Simulation summary

| Formula | Space group | Case | Functional | Remark | Result |
|---|---|---|---|---|---|
| N_O in low-density a-InGaZnO4 (5.24 g/cm³) | - | at the oxygen site bound to gallium at 1.86 and 1.90 Å and to zinc at 2.03 and 2.27 Å prior to defect formation | DFT (r2SCAN) | a learned potential made the glass; not checked against measurements, and a related check on crystals missed; a single hole may be bound too weakly; one site in one model; includes a lasting rearrangement of the glass; the holes would rather be in the valence band | effective U parameter (correlation energy) 0.46 eV |
| Si–H bond cleavage in SiHF2-H by HF in aqueous solution | - | extra explicit waters: 3, etchant: 1 M, mechanism: associative | ωB97M-V/SMD//B3LYP-D4 | this method missed its lab check | relative electronic energy of the pre-reactive complex (separated reactants set to zero) -18.8 kJ mol⁻¹; relative electronic energy of TS1 (Si–F formation and 2 H transfers, separated reactants taken as zero) -18.2 kJ mol⁻¹; electronic energy of INT (adduct) relative to infinitely separated reactants -43.5 kJ mol⁻¹; second-transition-state electronic energy ΔE measured from the isolated reactants (Si–H bond scission accompanied by H transfer) 13.9 kJ mol⁻¹; E_elec(PC) rel. to isolated reactants -111.6 kJ mol⁻¹ |
| bare α-quartz SiO2(0001), closed by siloxane bridges | - | etch step (*O)4Si + H2O(g) → (*O)3Si(OH) + *OH (H2O breaking the Si-O back bond), lateral cell size: 1.44 nm² | RPBE//r2SCAN+rVV10 | r2SCAN+rVV10 missed its lab check on barriers; a higher saddle may lie on the way | ΔE‡ relative to the adsorbed reactants 3.08 eV; transition-state energy relative to the separated reactants 3.11 eV; activation energy E_a of the reverse reaction from an intermediate 0.60 eV |
| CCHCHCHC(ads) → CCHCCHC(ads) + H(ads) on the Co(0001) surface | - | - | RPBE//rev-vdW-DF2 | not checked against measurements | ΔE_rxn (species adsorbed separately) 1.01 eV |
| Al | Fm-3m | lanthanum on an aluminum site at a coherent twin boundary (CTB) on (111) | r2SCAN (VASP) | this method missed its lab check; the reference site may not be converged | change in fault energy per 1% of sites, estimated for a dilute random solid solution -10.1 mJ/m² |
| GaN | - | pair made of F on the N site and P on the N site (F_N–P_N), in the q = 0 charge state | DFT (r2SCAN) | such values missed their lab check | initial-state chemical shift of the N 1s binding energy with respect to the defect-free host, averaged over 2 atoms located 4.4 Å from the center of the defect -0.26 eV; N 1s E_B(defective) − E_B(pristine) in the initial-state picture for an atom 4.5 Å from the defect centre 0.11 eV |
| CF3C(O)2CHC(O)CFO on Cu(111) | - | - | rev-vdW-DF2 | - | adsorbate net charge from Bader charge analysis -1.88 e; ΔΦ (after minus before adsorption) at one adsorbate per 1.41 nm² 0.38 eV; highest adsorbate normal-mode frequency (harmonic approximation) 3129 cm^-1 |
| the gas-phase dissociation MoO2Br → MoO2 + Br | - | - | r2SCAN-D4//ωB97X-D3(BJ) | not checked against measurements | 0 K bond dissociation energy 4.04 eV |
| β-Si3N4 (10-10) facet functionalized with NH2 at 4.5/nm² and NH at 4.5/nm² | - | surface Si atom (bonded to 3 N, and to O of the adsorbate; 1.8 Å below the adsorbate-free surface's top heavy atom) beside reacted atomic O (turned into H2NO (with NH2 from the slab, on Si)), coverage 0.76 × 10¹⁴ cm⁻² | r2SCAN ΔSCF on r2SCAN+rVV10 geometries | its lab check passed, but had no case like this; other products may be lower | Si 2p3/2 core-electron binding energy (CEBE) from the adsorbate-free substrate's vacuum level on a scale anchored to one measured line 105.88 eV; silicon 2p3/2 core-electron binding energy shift (ΔCEBE) from the same level in the substrate 0.31 eV; initial-state term of ΔE_B(Si 2p3/2) relative to the substrate line 0.19 eV; final-state component of the Si 2p3/2 CLS (referenced to the substrate line) 0.12 eV |
| t-ZrO2 (110) slab in vacuum (P42/nmc, 8 cation layers) | - | indices based on a 3.6 × 3.6 × 5.2 Å unit cell, bare surfaces | r2SCAN+rVV10 | not checked against measurements | bulk energy of the parent phase with respect to monoclinic P21/c bulk 60.9 meV per cation |
| gallium zinc oxide (amorphous, 1 Ga per 2 Zn) | - | O atom (bonded to 4 Zn; 2.81 Å from the defect) at interstitial H (charge +1; as a hydroxyl; nearest metals Zn at 2.5 Å, Zn at 2.5 Å, Zn at 2.5 Å, Zn at 2.9 Å and Ga at 2.9 Å) | HSE06 on r2SCAN geometries | such values missed their lab check; a learned potential made the glass; the sign means little, as η is near 1 | oxygen-17 quadrupolar coupling C_Q -2.20 MHz |
| reaction H2* + F* → HF* + H* on Mo(321) | - | - | optB88-vdW//rev-vdW-DF2 | the same calculation in rev-vdW-DF2 missed its lab check | barrier height from the separately adsorbed reactants 1.42 eV |
| gas-phase dissociation MoCl3(OMe) → MoCl2(OMe) + Cl | - | - | r2SCAN-D4//ωB97X-D3(BJ) | not checked against measurements | 0 K bond dissociation energy 3.59 eV |
| dissociative attachment (e + TaO → Ta⁻ + O, gas phase) | - | - | B2GP-PLYP-D3(BJ)//ωB97X-D3(BJ) | not checked against measurements; includes a large, rough spin-orbit shift; an atom's spin-orbit lowering may be too small | thermodynamic threshold energy at 0 K 8.26 eV |
| monoclinic HfO2 | P21/c | B interstitial defect (B_i), charge +1, C1 symmetry, local vibrational mode: the highest of 2 | HSE06 at r2SCAN's lattice | its lab check passed, but had no case like this | vibrational frequency in the harmonic approximation 1089 cm^-1 |
| layered hexagonal (held flat) Al0.67Sc0.33N with Be on 8.33% of the cation sites and O on 8.33% of the anion sites | - | stress-free, one quasi-random Al28Sc16Be4N44O4 cell | DFT (r2SCAN) | not checked against measurements | a-axis lattice constant 3.392 angstrom; cell length c 4.341 angstrom |
| zincblende BP | - | C interstitial defect (C_i), defect charge +1, spin moment 1 μ_B, 1×10²⁰ defects per cm³, phonon-electron scattering not included | r2SCAN + T-matrix and Boltzmann transport | this method missed its lab check on dopants that give free carriers; leaves out scattering by the defect's spin or reorientation | average phonon-defect scattering rate at 1.5 THz 0.13 ns⁻¹; average phonon-defect scattering rate at 2 THz 0.46 ns⁻¹; average phonon-defect scattering rate at 3 THz 3.1 ns⁻¹; average phonon-defect scattering rate at 4 THz 16 ns⁻¹; average phonon-defect scattering rate at 6 THz 130 ns⁻¹; average phonon-defect scattering rate at 8 THz 110 ns⁻¹ |
| SiH3Cl/NiSi(010) adsorption system, bare substrate, Pnma axes with b < a and b < c | - | molecularly adsorbed at 0.89 per nm² | rev-vdW-DF2 | not checked against measurements; may include a relaxation of the slab itself; partly dissociated, with a bond stretched by over 18%; the thin slab distorts; the surface is metastable, as it has a lower form; at best metastable, as a reacted form is lower in r2SCAN+rVV10 | adsorption energy E_ads (negative = exothermic) -1.00 eV |
| gas-phase reaction NH3 + cyclo[OSiH2OSiH2] → NH2SiH2OSiH2OH | - | second reactant: a molecular model of a siloxane ring of two Si; surface modeled: silica | ωB97X-D3(BJ) | - | reacting H-N bond length in reactant 1 1.01 angstrom; first-reactant Mayer bond order for the H–N bond that undergoes reaction 1.00; length of the silicon–oxygen bond that reacts in the second reactant 1.68 angstrom; Si-O Mayer BO (reacting bond, reactant 2) 1.06; Hirshfeld partial charge on Si at the reaction site of the second reactant 0.5 e |
| wurtzite BeO | - | S on the O site (S_O), charge state 0, defect concentration 1×10²⁰ cm⁻³, orientational average | HSE06 (partly with r2SCAN force constants) + T-matrix and Boltzmann transport | the same calculation in r2SCAN missed its lab check | lattice thermal conductivity reduction at 300 K 41 %; defect-induced thermal resistivity at 300 K 1.8 m K/kW |
| an adlayer of IrCp on Al/Ir-terminated IrAl(110) | - | 1.79 nm² cell | RPBE//rev-vdW-DF2 | not checked against measurements | mean energy of formation per adsorbate from Ir(s), CH4(g) and H2(g) at 3.9 per nm² 7.19 eV; mean energy of formation per adsorbate from Ir(s), CH4(g) and H2(g) at 4.5 per nm² 7.58 eV; mean energy of formation per adsorbate from Ir(s), CH4(g) and H2(g) at 5.0 per nm² 7.89 eV; mean energy of formation per adsorbate from Ir(s), CH4(g) and H2(g) at 5.6 per nm² 8.17 eV |
| isolated Co⁰–Ag⁰ atom pair | - | for the lowest state found, signed by the polarity of the silver end | scalar-relativistic r2SCAN | - | dipole moment at R = 0.3 Å 1.08 D; dipole moment at R = 0.35 Å 1.89 D; dipole moment at R = 0.4 Å 2.36 D; dipole moment at R = 0.45 Å 2.71 D; dipole moment at R = 0.5 Å 1.56 D; dipole moment at R = 0.6 Å 1.32 D |
| non-polar orthorhombic (Pbcn) HfO2 with Ce on 12.5% of the cation sites, with the dopants filling adjacent cation planes in turn, normal to the polar phase's b axis | - | stress-free, Hf28Ce4O64 cell | r2SCAN+rVV10 | - | effective coordination number (ECN) of Ce 6.2; mean bond length of cerium atoms 2.263 angstrom; effective coordination number (ECN) of Hf 5.8; mean bond length of hafnium atoms 2.083 angstrom; effective coordination number (ECN) of O 2.9; mean bond length of oxygen atoms 2.098 angstrom |
| gas-phase EI fragmentation Zn(GeH3)Cl + e⁻ → [Zn(GeH3)]⁺ + Cl + 2e⁻ | - | - | B2GP-PLYP-D3(BJ)//ωB97X-D3(BJ) | not checked against measurements | thermodynamic threshold energy at 0 K 11.27 eV |
| Ce-doped polar orthorhombic Hf0.5Zr0.5O2 (Pca2₁) with Ce on 6.25% of cation sites | - | (001) film, in-plane biaxial strain -1%, a single quasi-random Hf15Zr15Ce2O64 configuration | r2SCAN+rVV10 | - | average Z*_Born(Ce) 5.52 e; average Z*_Born(Hf) 5.28 e; average Z*_Born(Zr) 5.37 e; average Z*_Born(O) -2.67 e |
| Cu/TiN(111) (single adatom, 1 ML NH adsorbed at next-layer N sites) | - | - | r2SCAN+rVV10 | an idealized termination | shortest distance to an N atom at the most stable adsorption site 1.94 angstrom; adsorption height at the most stable site, measured from the clean surface's topmost atom -0.15 angstrom; QTAIM (Bader) charge at the minimum-energy site 0.58 e; adatom local spin magnetic moment, magnitude, by Hirshfeld analysis at the energetically most favourable site 0.00 Bohr magnetons |
| a free-standing (0001) film of 10 cation layers cut from wurtzite (P63mc) AlN | - | 2×2 cell, with 1 × (N³⁻ added on the positive face and N³⁻ taken off on the negative face) per 33 Å² cell | r2SCAN on r2SCAN+rVV10 geometries | not checked against measurements; unsure, as the film's gap is nearly or fully closed in r2SCAN+rVV10 | surface energy σ (mean of both faces) 3.40 J/m^2; total energy with respect to the bulk wurtzite structure (space group P63mc) 353.8 meV per cation; reaction energy per pair of charges placed on the surfaces, relative to the clean slab (negative if favourable) -2.394 eV; vacuum level difference between the polar faces (positive minus negative) -0.30 eV |
| otherwise saturated H/Si(001)-(2×1) surface | - | reaction SiF4(g) → SiF3* + F* (dissociative adsorption) at the two atoms of one dimer (bare Si and bare Si), computational cell spanning 2.36 nm^2 | transition-state theory on HSE06-D3(BJ)//r2SCAN+rVV10 | r2SCAN+rVV10 missed its lab check on barriers | base-10 log of the elementary-step rate constant, in s⁻¹, from the adsorbed initial state at 800 °C 10.4 |
| α-Al2O3 | R-3c | Si on Al's site next to interstitial H, charge 0, C1 symmetry | DFT (r2SCAN) | the structure may be metastable in r2SCAN | length of the defect's Si-H bond 1.388 angstrom; net spin magnetic moment 0 Bohr magnetons |
| fluorine substituting for oxygen in amorphous indium gallium zinc oxide (In:Ga:Zn = 2:3:1) | - | O site, original bond lengths 1.83 Å (Ga), 2.01 Å (In), 2.33 Å (In) | DD-PBE0 | a learned potential made the glass; not checked against measurements; one site in one model | reaction energy ΔE for V_O (charge 0) + ½F2 → filled site (charge +1) with E_F at the conduction band minimum (negative if favourable) -2.88 eV; reaction energy ΔE for V_O (charge +2) + ½F2 → filled site (charge +1) with E_F at the conduction band minimum (negative if favourable) -5.62 eV |
| the gas-phase reaction AuMe(C2Me2) → AuMe + butyne | - | C2Me2: 2-butyne, butyne: 2-butyne | a collision-limit estimate on CCSD(T)//PBE0-D3(BJ) | not checked against measurements | log10 of the upper limit to the high-pressure-limit rate constant (s⁻¹) at 200 °C 4.6; log10 of the upper limit to the high-pressure-limit rate constant (s⁻¹) at 300 °C 6.7; log10 of the upper limit to the high-pressure-limit rate constant (s⁻¹) at 400 °C 8.2 |
| HNMe2 adsorbed on amorphous Si2N2O with 1.7 NH2, 3.4 OH and 3.4 NH per nm² | - | coverage 0.85 per nm², intact | r2SCAN+rVV10 | one small patch, and a learned potential made the glass; the surface is metastable, as it has a lower form | Q_Bader(adsorbate), net 0.09 e; vacuum level shift ΔE_vac due to adsorption -0.37 eV |